Calculated properties

| compound | space group | system | functional | remark | result |
|---|---|---|---|---|---|
| MgF<sub>2</sub>(110) | - | ligand transfer F* + SiHCl(CH3)2 → Cl* + SiHF(CH3)2, which hands Cl to a top Mg atom (originally bonded to 5 F), 1.58 nm² cell | rev-vdW-DF2//r2SCAN+rVV10 | not checked against measurements; the ligand ends on another atom | reaction energy (from the separated reactants to the separated products) 0.05 eV; desorption energy of the gaseous product 0.46 eV |
| gas-phase reaction AlEt2Cl + H2O → AlEt2(OH) + HCl | - | - | transition-state theory on r2SCAN-D4//ωB97M-V | not checked against measurements; the saddle lies below the separated products; the reactants first form a complex; the barrier from the reactants' complex may be much higher | log10 of the rate per molecule in s⁻¹ under 100 Pa of the co-reactant (200 °C) 3.4; log10 of the rate per molecule in s⁻¹ under 100 Pa of the co-reactant (300 °C) 3.2; log10 of the rate per molecule in s⁻¹ under 100 Pa of the co-reactant (400 °C) 3.2 |
| Si(OEt)4 adsorbed on bare Ir(111) | - | coverage 0.98 per nm², intact | r2SCAN+rVV10 | this method missed its lab check | adsorption energy (negative if bound) -1.70 eV |
| non-crystalline InGaZnO<sub>4</sub> | - | 20 non-hydroxyl O atoms (those within 4 Å of the defect) at an O vacancy holding two H (charge +2; as one H on metal and a hydroxyl; the missing O was bonded to 2 In and 1 Zn; nearest metals In at 2.0 Å, In at 2.3 Å, Zn at 2.7 Å, Ga at 3.4 Å and Ga at 3.6 Å) | r²SCAN | not checked against measurements; a learned potential made the glass; the structure isn't a minimum in HSE06; without the cell's charged background, about 0.2 eV higher per unit of positive charge | mean initial-state O 1s binding-energy shift (relative to the same atoms without the defect) 0.12 eV |
| SiH3Cl adsorbed on Si-terminated Mo5Si3(110) | - | - | rev-vdW-DF2 | - | zero-point energy change on adsorption -0.01 eV; net Bader charge on the adsorbate -0.40 e; work function change on adsorption (one adsorbate per 1.01 nm²) 0.08 eV; highest harmonic wavenumber of the adsorbate 2142 cm-1 |
| amorphous SiO2 with 4.1 OH per nm² | - | reaction O-H* + Hf(NMe2)4 → O-Hf(NMe2)3* + HNMe2 (Hf(NMe2)4 = tetrakis(dimethylamido)hafnium) at a full inhibitor layer of 2,2,6,6-tetramethyl-3,5-heptanedione (enol) (bound by Hthd + OH* → C11H19O2* + H2O; 1.4 per nm²), less one molecule per cell,, 1.45 nm² cell, gas at 10 Pa | transition-state theory on rev-vdW-DF2//r2SCAN+rVV10 | not checked against measurements; from a constrained structure, not a true saddle; one patch of a glass that a learned potential made; other bonds change too; the slab has a lower form; with estimated vibrations | log10 of the net rate per site in s⁻¹, ignoring competing reactions (150 °C) 3.6; log10 of the net rate per site in s⁻¹, ignoring competing reactions (250 °C) 2.0; log10 of the net rate per site in s⁻¹, ignoring competing reactions (350 °C) 0.8 |
| NH<sub>2</sub>OH + SiH(SiH<sub>3</sub>)<sub>3</sub> reaction yielding SiH(ONH<sub>2</sub>)(SiH<sub>3</sub>)<sub>2</sub> + SiH<sub>4</sub> in water | - | undissociated molecules at 1 mol/L in pure water, no explicit solvent | PBE0-D3(BJ)/SMD//B3LYP-D4 | checked against only a few measurements | Gibbs energy of reaction at 25 °C -30.6 kJ/mol |
| amorphous In-Ga-Zn-O (In:Ga:Zn = 3:1:2) | - | O atom (bonded to 1 Ga and 3 Zn; 3.49 Å from the defect) at interstitial H (charge -1; as a hydroxyl; nearest metals Zn at 2.2 Å, In at 2.5 Å, In at 2.7 Å, Ga at 3.3 Å and Ga at 3.3 Å) | r²SCAN | such values missed their lab check; a learned potential made the glass; the structure isn't a minimum in HSE06; it may ionize in a larger cell; metals trap two of the electrons, and in HSE06 such forms are almost never as stable as charge +1; includes a lasting rearrangement of the glass | quadrupole coupling C_Q of ¹⁷O 3.38 MHz; field-gradient asymmetry η 0.68 |
| Nd-substituted polar orthorhombic HfO<sub>2</sub> with Nd on 6.25% of cation sites and 1.56% of the O sites vacant to compensate it | - | stress-free, one quasi-random Hf30Nd2O63 cell | r2SCAN+rVV10 | - | mean static permittivity (at fixed strain) 21.6; static permittivity along the long axis a (at fixed strain) 19.2; static permittivity along b (at fixed strain) 22.8; static permittivity along the polar axis c (at fixed strain) 22.8 |
| the gas-phase dissociative ionization e⁻ + GaHI2 → GaHI⁺ + I + 2 e⁻ | - | - | CCSD(T)//ωB97X-D3(BJ) | not checked against measurements | thermochemical threshold energy at 0 K 10.16 eV |
| the aqueous half-reaction [MoOCl2(OH)2(H2O)]⁻ + e⁻ ⇌ [MoCl2(OH)4]²⁻ | - | - | PBE0-D3(BJ)/SMD//B3LYP-D4 with no outer waters and a literature proton hydration energy | the same calculation in ωB97M-V/SMD missed its lab check; the method's mean absolute error on like measurements is 0.38 V | standard reduction potential vs SHE -0.94 V |
| tetragonal Re<sub>2</sub>Al | I4/mmm, tetragonal | disorder due to antisite defects, long-range order parameter 0.74, where 1 is ordered and 0 random | GGA-PBEsol | a cell changed shape, which a film might not allow | density 15.5 g/cm³; volume change from the perfect crystal with as many sites (uncertain by 0.5 points or more) 0.9 % |
| orthorhombic Si<sub>2</sub>ON<sub>2</sub> | Cmc2<sub>1</sub>, orthorhombic | O-site Cl | DD-RSH-CAM | the carriers may be the host's own; a further charge may be stable; this method missed its lab check | highest stable charge 1 e; lowest stable charge -1 e |
| a-HfO<sub>2</sub> (6.7 OH/nm²) | - | reaction O-[C3H9Si]* + HfCp(NMe2)3 → O-Hf(C5H5)(NMe2)2* + [C3H9Si]NMe2 (HfCp(NMe2)3 = (cyclopentadienyl)tris(dimethylamido)hafnium) at a full inhibitor layer of (dimethylamino)trimethylsilane (bound by SiMe3(NMe2) + H* → SiC3H9* + C2H7N; 2.5 per nm²), 1.19 nm² cell | ωB97M-V//r2SCAN+rVV10 | not checked against measurements; one patch of a glass that a learned potential made; other bonds change too; the separated products may be too high | reaction energy (from the separated reactants to the separated products) -0.19 eV |
| *AlH<sub>3</sub>F + *TaF<sub>4</sub> → *TaHF<sub>4</sub> + *AlH<sub>2</sub>F on Al-terminated Al<sub>3</sub>Ta(110) | - | - | rev-vdW-DF2 | this method puts whole depositions too far uphill | reaction energy (each species adsorbed separately) -0.24 eV |
| reaction Mo(CH2CHCH2)Cp(CO)2* → Mo(CH2CHCH)Cp(CO)2* + H* on Mo(110) precovered with 4.6 H per nm² | - | 1.75 nm² cell | r2SCAN+rVV10//rev-vdW-DF2 | the same calculation in rev-vdW-DF2 missed its lab check on clean surfaces' barriers | energy of the transition state relative to the gas-phase reactant -5.16 eV; energy of the transition state less that on the clean surface, both relative to the gas -0.32 eV |
| Si-I | - | Si vacancy neighboring a F interstitial, charge 0, spin 1/2, about Cs symmetry, nucleus: Si with 4 Si at 2.36 Å, 5.85 Å from the atom with the most spin, mean of 2 alike | DD-PBE0 on HSE06 geometries | - | net spin on the atom (in its Voronoi cell) 0.018 electrons |
| AlN(10-10) (clean surface) | - | surface N atom (bonded to 3 Al, and to C of the adsorbate; 0.2 Å above the adsorbate-free surface's top heavy atom) beside intact adsorbed acetylacetone (enol), coverage 1.08 per nm² | r2SCAN on r2SCAN+rVV10 geometries | at best metastable, as a reacted form is lower | Bader charge of N (ground state) -1.88 e; Bader charge of N (with the core hole, counting its charge) -1.51 e |
| Al(CH3CH(CH2)CH3)Cl adsorbed on Al-terminated θ-CuAl2(001) | - | - | rev-vdW-DF2 | - | net Bader charge on the adsorbate 0.00 e; work function change on adsorption (one adsorbate per 1.46 nm²) 0.05 eV; highest harmonic wavenumber of the adsorbate 2996 cm-1 |
| wz-Al<sub>0.67</sub>Sc<sub>0.33</sub>N with a cation-site Ga concentration of 8.33% | - | (0001) film at 0% biaxial strain, one quasi-random Al28Sc16Ga4N48 cell | r2SCAN+rVV10 | not checked against measurements | static permittivity perpendicular to c (at fixed strain) 9.58; static permittivity along c (at fixed strain) 13.07 |
| fluorinated α-Al2O3(0001), with 15.3 F per nm² | - | reaction Al* + 3 F* + NH3(g) → Al vacancy + AlF3(NH3)(g) at a top Al atom (originally bonded to 3 O and 3 F), 1.37 nm² cell | rev-vdW-DF2//r2SCAN+rVV10 | not checked against measurements | overall reaction energy per atom removed 2.30 eV |
| amorphous In-Ga-Zn-O (In:Ga:Zn = 1:3:6) | - | Zn atom (bonded to 4 O at 1.91 to 2.04 Å), defect-free, quenched sample 1 | r2SCAN with semicore states | such values missed their lab check; a learned potential made the glass | quadrupole coupling C_Q of ⁶⁷Zn 20.5 MHz |
| aqueous Si-F bond hydrolysis in the fluorinated SiO<sub>2</sub> cluster model Si(OSiH<sub>3</sub>)<sub>3</sub>-F with HF assistance | - | 3 further explicit waters, etchant at 1 mol/L, an alternative to the lowest path found, associative path | DLPNO-CCSD(T)/CBS//B3LYP-D4 plus ωB97M-V/SMD solvation | this method missed its lab check | Gibbs energy barrier at 25 °C (largest rise from the reactants or any minimum reached first) 103.1 kJ/mol |
| a-InZnO (In:Zn = 1:3) | - | O atom (bonded to 2 In and 2 Zn at 1.93 to 2.31 Å), defect-free, quenched sample 4 | r²SCAN | such values missed their lab check; a learned potential made the glass | quadrupole coupling C_Q of ¹⁷O 2.08 MHz; field-gradient asymmetry η 0.52 |
| process 2 ZrF<sub>4</sub>(cr) → Zr<sub>2</sub>F<sub>8</sub>(g) | - | framework structure, space group P42/m, 8 formula units per primitive cell | r2SCAN+rVV10//rev-vdW-DF2 | the same calculation in rev-vdW-DF2 missed its lab check on differences between like compounds | static sublimation energy (no vibrations) 416.5 kJ/mol; sublimation enthalpy at 298 K 412.4 kJ/mol |
| Sn-O scission by H<sub>3</sub>PO<sub>4</sub>(aq) in Sn(CH<sub>3</sub>)(OH)<sub>2</sub>-OSn(OH)<sub>2</sub>CH<sub>3</sub> (Sn-oxo resist cluster model) | - | 3 further explicit waters, etchant at 1 mol/L, an alternative to the lowest path found, a path on which the metal first binds the new group | ωB97M-V/C-PCM//B3LYP-D4 | this method missed its lab check; rough, as a constrained structure stands in for a saddle; the metal has fewer neighbors than in many solids, so may react far more easily than its film; the metal may hold too few waters; ωB97M-V's barriers on metals are below measured ones; forms with a further bridge, which can be much lower, were left out | Gibbs energy barrier at 25 °C (largest rise from the reactants or any minimum reached first) 53.2 kJ/mol |
| the reaction C2H6* → C2H5* + H* on Si-terminated NbSi2(10-12) | - | - | harmonic transition-state theory on rev-vdW-DF2 | this method missed its lab check on barriers | log10 of the forward rate constant in s⁻¹ (200 °C) 0.7; log10 of the forward rate constant in s⁻¹ (300 °C) 2.4; log10 of the forward rate constant in s⁻¹ (400 °C) 3.7; log10 of the backward rate constant in s⁻¹ (300 °C, per site at unit coverages) 0.3; log10 of the reaction probability per collision from the gas (300 °C) -9.6 |
| amorphous Ga-Zn oxide (Ga:Zn = 1:1) | - | Ga atom (neighbours O at 1.80, 1.84, 1.87 and 1.87 Å; nearest metal Zn at 2.93 Å; 4.58 Å from the defect) at an O vacancy (charge +1; the missing O was bonded to 2 Ga and 1 Zn; nearest metals Ga at 1.8 Å, Zn at 2.5 Å, Ga at 2.7 Å, Zn at 3.6 Å and Ga at 3.7 Å) | LAK on r2SCAN geometries | not checked against measurements; a learned potential made the glass; the isotropic part lacks core polarization; this form is never the stable one in HSE06 | isotropic ⁶⁹Ga hyperfine coupling 63.2 MHz; principal ⁶⁹Ga hyperfine value (smallest in size) 59.9 MHz; principal ⁶⁹Ga hyperfine value (middle in size) 60.0 MHz; principal ⁶⁹Ga hyperfine value (largest in size) 69.6 MHz |
| the gas-phase dissociation FeF(CO)4 → FeF(CO)3 + CO | - | - | B2GP-PLYP-D3(BJ)//ωB97X-D3(BJ) | not checked against measurements; a ground state's spin is unsure; spin-contaminated | bond dissociation energy at 0 K 1.51 eV |
| NH<sub>2</sub>/NH-terminated a-Si<sub>3</sub>N<sub>4</sub> (4.3 NH<sub>2</sub> nm⁻², 4.3 NH nm⁻²) | - | C atom (in C7H6O; bonded to 3 C) of reacted benzaldehyde (inserted into a surface Si-N bond), coverage 0.86 per nm² | r2SCAN ΔSCF on r2SCAN+rVV10 geometries | its lab check passed, but had no case like this; one small patch, and a learned potential made the glass; the surface is metastable, as it has a lower form; other products may be lower | core-level C 1s binding energy (from the vacuum level of the adsorbate-free surface, calibrated to one measured line) 289.55 eV |
| gas-phase dissociation IrCp(SMe2)⁻ → Ir(SMe2) + Cp⁻ | - | - | ωB97M-V//ωB97X-D3(BJ) | not checked against measurements | dissociation energy at 0 K 2.26 eV |
| aqueous cleavage of the Si-O bond of Si(CH3)3-OSi(OH)3 (a cluster model of a silylated oxide or low-k film) by HF2⁻ with NH4⁺ | - | 3 further explicit waters, etchant at 1 mol/L, its parts already together, direct path with no adduct | ωB97M-V/C-PCM//B3LYP-D4 | this method missed its lab check | Gibbs energy of the reactant complex relative to the separated reactants (25 °C) 15.8 kJ/mol; Gibbs energy of the transition state relative to the separated reactants (Si-F forms, Si-O breaks and H transfer, 25 °C) 89.7 kJ/mol; Gibbs energy of the product complex relative to the separated reactants (25 °C) 25.0 kJ/mol |